| Crystal | System | Method | Remark | Result |
|---|---|---|---|---|
| hydroxyl-covered monoclinic HfO2(001) with a bridging OH density of 7.6 × 10¹⁴ cm⁻² | surface Hf atom (bonded to 6 O, and to Cl of the adsorbate; 1.1 Å below the adsorbate-free surface's top heavy atom) beside intact adsorbed AlCl3, 0.95 nm⁻² coverage | HSE06 ΔSCF on r2SCAN+rVV10 geometries | its lab check passed, but had no case like this; at best metastable, as a reacted form is lower; less sure for a transition metal in a compound | XPS chemical shift of Hf 4f7/2 from the substrate component 0.45 eV |
| bare (110)-oriented tantalum surface | Hf atom (bonded to 3 N, H and C, and to Ta of the surface) of intact adsorbed HfCp(NMe2)3, 0.81 nm⁻² coverage | r2SCAN ΔSCF on r2SCAN+rVV10 geometries | not checked against measurements; partly dissociated, with a bond stretched by over 18%; less sure for a transition metal in a compound | core-level Hf 4f7/2 binding-energy shift (relative to Hf bonded to 3 N and 5 C in gaseous HfCp(NMe2)3, after adding the adsorbate-free surface's work function) -0.40 eV; initial-state part of the Hf 4f7/2 shift (relative to Hf bonded to 3 N and 5 C in gaseous HfCp(NMe2)3, after adding the adsorbate-free surface's work function) 2.14 eV; final-state (screening) part of the Hf 4f7/2 shift (relative to Hf bonded to 3 N and 5 C in gaseous HfCp(NMe2)3, after adding the adsorbate-free surface's work function) -2.54 eV |
| bixbyite-phase Y2O3(111) after hydroxylation, with 3.1 OH/nm² in bridging positions | Hf atom (in Cl3Hf; bonded to 3 Cl, and to 3 O of the surface) of reacted HfCl4 (split into Cl3Hf (on O and Y) and Cl (on Y)), 0.52 nm⁻² coverage | PBEsol ΔSCF on r2SCAN+rVV10 geometries | not checked against measurements; other products may be lower; less sure for a transition metal in a compound | Hf 4f7/2 XPS peak shift in binding energy, referenced to Hf with 4 bonded Cl neighbours in HfCl4 vapour -4.02 eV |
| hydroxyl-covered monoclinic ZrO2(-111) with a bridging OH density of 4.5 × 10¹⁴ cm⁻² | Hf atom (bonded to 4 N, and to 2 O of the surface) of intact adsorbed Hf(NMe2)4, 0.75 nm⁻² coverage | r2SCAN ΔSCF on r2SCAN+rVV10 geometries | not checked against measurements; a bond of the surface opens; less sure for a transition metal in a compound | shift of the Hf 4f7/2 core-electron binding energy (CEBE) from that of Hf bonded to 4 N in an isolated Hf(NMe2)4 molecule 0.26 eV; Hf 4f7/2 initial-state shift vs. Hf bonded to 4 N in gas-phase Hf(NMe2)4 1.31 eV; screening contribution to the Hf 4f7/2 binding-energy shift relative to gas-phase tetrakis(dimethylamido)hafnium (Hf bonded to 4 N) -1.05 eV |